## Hg at the Σ7 (321)[-111] symmetric tilt grain boundary in fcc Al, substituting for Al 2.1 Å from the boundary plane, one solute atom per 1.19 nm²
r²SCAN results
remark: this method missed its lab check
E_seg vs. substitutional solute in bulk Al (E_seg < 0: segregation favored): -0.30 eV